Calculated properties

## Si(111) with one chemisorbed hydrogen atom on every atop site, recoil ejection of SiH from the surface, 8.74 eV center-of-mass recoil of SiH along the outward normal, with its Si atom 1.50 Å below the highest atom and 3 Si-Si bonds to the substrate, cell area 1.15 nm², T = 0 K, one trajectory
r2SCAN molecular dynamics results
force pulling the SiH fragment back toward the surface at 110.43 fs: 0.00 eV/Å